First-principles data

## the gas-phase ligand exchange TiBr4 + BH3 → TiHBr3 + BH2Br
collision-limit rate theory on PW6B95-D3(BJ)//ωB97X-D3(BJ) results
remark: not checked against measurements; no saddle was found, and the real rate may be far lower
log10 of an upper bound on the rate constant in cm³ molecule⁻¹ s⁻¹ (100 °C, high-pressure limit): -19.9
log10 of an upper bound on the rate constant in cm³ molecule⁻¹ s⁻¹ (200 °C, high-pressure limit): -17.2
log10 of an upper bound on the rate constant in cm³ molecule⁻¹ s⁻¹ (300 °C, high-pressure limit): -15.4
log10 of an upper bound on the rate constant in cm³ molecule⁻¹ s⁻¹ (400 °C, high-pressure limit): -14.2

## Si3N4 [P63/m], β-Si3N4-type structure, in biaxial tension in (11-20), equal strains in the plane, free along its normal
DFT-r2SCAN results
remark: past the peak, where the crystal may have given way; past the first instability in r2SCAN
strain energy (at 21% biaxial strain): 938.6 meV/atom

## amorphous InGaZnO4 cooled from the melt at 3 K/ps, Ga atom (bonded to 4 O; 3.60 Å from the defect) at an O vacancy holding one H (charge -1; as H on metal; the missing O was bonded to 2 Ga and 1 Zn; nearest metals Zn at 1.4 Å, Ga at 1.4 Å, Ga at 2.0 Å, Zn at 3.4 Å and Zn at 3.7 Å)
DFT-r2SCAN results
remark: such values missed their lab check; a learned potential made the glass; it may ionize in a larger cell; metals trap two of the electrons, and in HSE06 such forms are almost never as stable as charge +1
quadrupole coupling C_Q of ⁷¹Ga: 30.2 MHz
field-gradient asymmetry η: 0.30

## initially bare AlN(10-10), after adsorbing 13.0 F per nm², reaction 1/2 F2(g) → F(surface), 0.93 nm² cell
r2SCAN+rVV10 results
remark: not checked against measurements; a rebuilt layer, which a real surface needn't reach; not fully relaxed
mean reaction energy (from zero up to this coverage): -4.08 eV
mean reaction energy (from 8.6 per nm² up to this coverage): -3.57 eV

## polar o-HfO2 with 18.8% of the cations replaced by Yb and 4.69% of the O sites left vacant as compensation, stress-free, one quasi-random Hf26Yb6O61 cell
DFT-HSE06 results
remark: not checked against measurements; the polar phase is strongly distorted; a more distorted form of the stress-free polar phase is lower
mean optical permittivity: 4.24

## a-Ga-Zn-O (cation ratio Ga:Zn = 1:2), Zn atom (bonded to 4 O; 3.56 Å from the defect) at an O vacancy holding one H (charge +1; as H on metal; the missing O was bonded to 2 Ga and 1 Zn; nearest metals Ga at 1.7 Å, Zn at 2.9 Å, Ga at 3.0 Å, Zn at 3.4 Å and Zn at 3.4 Å)
DFT-r2SCAN results
remark: such values missed their lab check; a learned potential made the glass; the sign means little, as η is near 1
quadrupole coupling C_Q of ⁶⁷Zn: 17.7 MHz
field-gradient asymmetry η: 0.91

## gas-phase dissociative ionization e⁻ + InMe2(PH3) → InMe2 + PH3⁺ + 2 e⁻
ωB97M-V//ωB97X-D3(BJ) results
remark: not checked against measurements
thermochemical threshold energy at 0 K: 10.05 eV

## a-In-Zn-O (cation ratio In:Zn = 1:5), O atom (of a hydroxyl; neighbours Zn at 1.96 Å (which has 4 O), Zn at 1.97 Å (4 O); H at 0.967 Å; 0.97 Å from the defect) at interstitial H (charge -1; as a hydroxyl; nearest metals Zn at 2.4 Å, Zn at 2.4 Å, Zn at 2.6 Å, Zn at 2.8 Å and Zn at 2.9 Å)
r2SCAN ΔSCF results
remark: a learned potential made the glass; it may ionize in a larger cell; metals trap two of the electrons, and in HSE06 such forms are almost never as stable as charge +1; includes a lasting rearrangement of the glass; without the cell's charged background, about 0.2 eV higher per unit of positive charge
core-level O 1s binding-energy shift (relative to its element's mean in the defect-free film): 1.33 eV

## amorphous SiO2 surface carrying 4.1 × 10¹⁴ OH/cm², band of the antisymmetric Hf-Cl stretch of Cl bonded to Hf (mixed with the torsion of OH bonded to Si; one mode per cell) at the reacting site after the step O-H* + HfCl4 → O-HfCl3* + HCl, 1.5 nm² cell
r2SCAN+rVV10 results
remark: one small patch, and a learned potential made the glass; the product may have lower forms
mean length of the stretching bonds: 2.389 Å
Cartesian force constant between the bond's two atoms (along the bond): 10.0 eV/Å²

## the gas-phase reaction Mo(C6H6)(CO)3 → Mo(CO)3 + C6H6
RPBE//PBE0-D3(BJ) results
remark: not checked against measurements
reaction enthalpy at 298 K: 171.9 kJ/mol

## monoclinic ZrO2, silicon-on-zirconium substitution, net spin 0 μB at charge 0 and 1 μB at charge -1, in a metastable form at charge 0
HSE06 + one-dimensional multiphonon theory results
remark: from an extrapolated curve; such values missed their lab check badly, and real capture can be far faster
direct multiphonon capture cross-section at 300 K (electron capture at charge 0): 6.3e-18 cm²
direct multiphonon capture cross-section at 150 K (electron capture at charge 0): 3.2e-20 cm²
direct multiphonon capture cross-section at 450 K (electron capture at charge 0): 6.1e-17 cm²
direct multiphonon capture coefficient at 300 K (electron capture at charge 0): 4.2e-11 cm³/s
activation energy of the capture cross-section near 300 K (electron capture at charge 0): 0.17 eV

## sinoite (Si2N2O), titanium-on-silicon substitution, charge -1, spin 1/2, about C1 symmetry, nucleus: Ti with 1 O at 1.84 Å and 3 N at 1.95 to 1.97 Å, part of the defect and with the most spin
r2SCAN on HSE06 geometries results
remark: transition-metal guests' couplings missed their lab check; much of the isotropic part may be the PAW potential's error; the orbital term is left out, and may be large; in a test radical the isotropic part was over 25% off the all-electron value
isotropic ⁴⁷Ti hyperfine coupling a: 22.9 MHz

## aqueous cleavage of the Si-N bond of Si(NH2)3-N(SiH3)2 (a cluster model of silicon nitride) by water (helped by NH4⁺), 3 further explicit waters, etchant at 1 mol/L, associative path
r2SCAN-D4/SMD//B3LYP-D4 results
remark: this method missed its lab check
Gibbs energy of the third intermediate relative to the separated reactants (adduct, 25 °C): 3.3 kJ/mol
Gibbs energy of the fourth transition state relative to the separated reactants (2 H transfers, 25 °C): 2.1 kJ/mol
Gibbs energy of the fourth intermediate relative to the separated reactants (adduct, 25 °C): -59.6 kJ/mol
Gibbs energy of the fifth intermediate relative to the separated reactants (adduct, 25 °C): 10.8 kJ/mol
Gibbs energy of the sixth transition state relative to the separated reactants (H transfer, 25 °C): 12.9 kJ/mol
Gibbs energy of the sixth intermediate relative to the separated reactants (adduct, 25 °C): 9.8 kJ/mol

## Sr3Al2Si2 [Immm], r2SCAN structure, axes a < b < c
DFT-PBEsol results
mean Fermi velocity: 4.52 ×10⁵ m/s

## previously adsorbate-free (110) face of InP loaded with 2.0 HCl per square nanometer, 1.47 nm² cell
r2SCAN+rVV10 results
remark: from a provisional projection
mean ICOHP of the intact back bonds to In before the modification (surface P bonded to 1 H of the added atoms): -4.80 eV
mean ICOHP of the intact back bonds to In after the modification (surface P bonded to 1 H of the added atoms): -4.36 eV

## amorphous-phase HfO2, θ(F) = 6.7 nm⁻², ligand transfer F* + Si(CH3)4 → CH3* + SiF(CH3)3, which hands CH3 to a top Hf atom (originally bonded to 5 F and 1 O), 1.19 nm² cell
ωB97M-V//r2SCAN+rVV10 results
remark: not checked against measurements; one patch of a glass that a learned potential made; the surface is metastable, as it has a lower form
adsorption energy before reaction (negative if bound): -0.71 eV
reaction energy (from the separated reactants to the separated products): 0.63 eV
reaction energy (from the separated reactants to the adsorbed products, before desorption): 0.12 eV
desorption energy of the gaseous product: 0.51 eV

## unimolecular decomposition of gaseous Sb(NH2)⁺ to NH2⁺ and atomic antimony
ωB97M-V//ωB97X-D3(BJ) results
remark: not checked against measurements
dissociation energy at 0 K: 6.18 eV

## gas-phase dissociation TiMeF3 → TiF3 + CH3
CCSD(T)//ωB97X-D3(BJ) results
remark: not checked against measurements
bond dissociation energy at 0 K: 2.51 eV

## alpha-Al2O3 [R-3c], vacancy of O next to a vacancy of O, charge +1, spin 1/2, about Ci symmetry, nucleus: O with 4 Al at 1.84 to 1.98 Å, 1.84 Å from the atom with the most spin, mean of 2 alike
DD-PBE0 on HSE06 geometries results
isotropic ¹⁷O hyperfine coupling a: -8.73 MHz
axial ¹⁷O hyperfine coupling b (A∥ = a + 2b): -2.03 MHz
quadrupole coupling eQVzz/h of ¹⁷O: 2.15 MHz
net spin on the atom (in its Voronoi cell): 0.015 electrons

## Mg_In-H complex near the amorphous Al2O3/bixbyite In2O3(001) interface, 3.8 Å into the bixbyite In2O3 from interface 1
HISS results
remark: one site in one model; not checked against measurements
binding energy (positive if bound) relative to a free H atom (charge 0 before and after): 5.08 eV
binding energy (positive if bound) relative to a free H atom (Fermi level at mid-gap of bixbyite In2O3): 4.53 eV
binding energy (positive if bound) relative to a free H atom (Fermi level at the CBM of bixbyite In2O3): 2.75 eV

## the gas-phase reaction Ru(dmpd)2 + NH3 → Ru(dmpd)(NH2) + Hdmpd, dmpd: 2,4-dimethylpentadienyl
CCSD(T)//PBE0-D3(BJ) results
remark: not checked against measurements; the saddle lies below the separated products; the barrier from the reactants' complex may be much higher
activation enthalpy at 298 K (one step, from separated reactants): 81.4 kJ/mol

## near-interface Si dangling bond backed by three N, Si3N4 on the polar faces of Al0.25Ga0.75N, 5.1 Å into the amorphous Si3N4 from interface 2, the N face, (000-1), of Al0.25Ga0.75N against Si3N4, total charge 0, reaction: Si-H + HF → Si-F + H2
DFT-r2SCAN results
remark: one path at one site in one model; only H's modes are counted; not checked against measurements
zero-point correction to the forward barrier (with hydrogen): -0.127 eV
zero-point correction to the forward barrier (with deuterium): -0.090 eV
zero-point correction to the reverse barrier (with hydrogen): -0.093 eV
zero-point correction to the reverse barrier (with deuterium): -0.066 eV
zero-point correction to the reaction energy (with hydrogen): -0.034 eV
zero-point correction to the reaction energy (with deuterium): -0.024 eV

## reaction of Si(NH2)3-N(SiH3)2 (Si3N4 cluster model) with two HF in water to break the Si–N bond, 3 further explicit waters, etchant at 1 mol/L, its parts already together, associative path
LC-ωPBE-D3(BJ)/SMD//B3LYP-D4 results
remark: this method missed its lab check
Gibbs energy of the reactant complex relative to the separated reactants (25 °C): -13.4 kJ/mol
Gibbs energy of the first transition state relative to the separated reactants (Si-F forms, 25 °C): -4.4 kJ/mol
Gibbs energy of the first intermediate relative to the separated reactants (adduct, 25 °C): -45.6 kJ/mol
Gibbs energy of the second transition state relative to the separated reactants (2 H transfers, 25 °C): -34.4 kJ/mol
Gibbs energy of the second intermediate relative to the separated reactants (adduct, 25 °C): -64.2 kJ/mol
Gibbs energy of the third transition state relative to the separated reactants (Si-F forms, 25 °C): -55.0 kJ/mol

## amorphous multicomponent oxide with In, Ga and Zn cations in a mole ratio of 3:1:2, In atom (bonded to 5 O; to 6 O without the defect; 3.49 Å from the defect) at an O vacancy holding two H (charge 0; as two H on metals; the missing O was bonded to 1 In, 1 Ga and 2 Zn; nearest metals Zn at 1.9 Å, Ga at 1.9 Å, Zn at 2.2 Å, In at 2.8 Å and Ga at 3.4 Å)
DFT-r2SCAN results
remark: not checked against measurements; a learned potential made the glass; with the core hole its sign may differ
initial-state In 1s binding-energy shift (relative to its element's mean in the defect-free film): -0.40 eV
initial-state In 1s binding-energy shift (relative to the same atom without the defect): -0.17 eV

## a-Ga-Zn-O (cation ratio Ga:Zn = 1:5), O atom (bonded to 5 Zn; 3.92 Å from the defect) at an O vacancy holding one H (charge +1; as H on metal; the missing O was bonded to 4 Zn; nearest metals Zn at 1.7 Å, Zn at 2.1 Å, Zn at 2.8 Å, Zn at 3.2 Å and Zn at 3.6 Å)
HSE06 on r2SCAN geometries results
remark: such values missed their lab check; a learned potential made the glass; includes a lasting rearrangement of the glass; the sign means little, as η is near 1
quadrupole coupling C_Q of ¹⁷O: 1.59 MHz

## ScAl3 [Pm-3m, No. 221], solute Zn atoms, rich limits set by the pure elements or spontaneous vacancies, ignoring other compounds
DFT-r2SCAN results
remark: this method missed its lab check
equilibrium activation energy of diffusion by Al vacancies, from its most stable site (Al-rich): 2.62 eV
equilibrium activation energy of diffusion by Al vacancies, from its most stable site (Sc-rich): 1.96 eV

## reaction CO* → C* + O* on Rh(111) precovered with 4.0 CHC per nm², 1.01 nm² cell
RPBE//rev-vdW-DF2 results
remark: the barrier may be too high, as the path starts above the reactants' lowest state; the surface itself rearranges; the layer rearranges into a higher form than its reference, and a lower one may exist
energy of the transition state relative to the gas-phase reactant: 2.07 eV
energy of the transition state less that on the clean surface, both relative to the gas: 0.62 eV

## one Re atom on a free-standing trigonal-prismatic (1H) MoS2 monolayer with two adjacent S top-bottom pairs missing
HSE06+rVV10 on r2SCAN+rVV10 geometries results
remark: not checked against measurements; a trap on the path costs more to leave; leaving the opening costs more
barrier to pass through the sheet from where it lands: 1.51 eV

## gaseous Al(OSiH3), name: (siloxo)aluminium
ωB97M-V//ωB97X-D3(BJ) results
change in the cation's energy on relaxing from the neutral's geometry: -0.22 eV

## monoclinic (P21/c) ZrO2 with Sc on 6.25% of the cation sites and F on 3.12% of the anion sites, stress-free, one quasi-random Zr30Sc2O62F2 cell
r2SCAN+rVV10 results
mean Bader charge of Sc: 2.14 e
mean Bader charge of Zr: 2.68 e
mean Bader charge of O: -1.34 e
mean Bader charge of F: -0.81 e

## hydrogenated amorphous silicon carbonitride (SiCN:H) with 21% H (modelled as Si46N32C26H28), reaction Si-N + H2O → Si-OH + H-N of one molecule with one Si-N bond, at one 1.79 Å bond picked as typical, with the attacked Si bonded to 3 N and 1 C, and the leaving N to 3 Si at angles of 116° and 120° to the bond
r2SCAN+rVV10 results
remark: not checked against measurements; the glass is a bond-switching model; this glass's gap and easiest reactions may be those of defects
energy of the molecule beside the bond before it reacts (relative to the free gas and the empty glass): -0.58 eV

## the gas-phase dissociation LaCl2I⁺ → LaClI + Cl⁺
ωB97M-V//ωB97X-D3(BJ) results
remark: not checked against measurements
dissociation energy at 0 K: 9.30 eV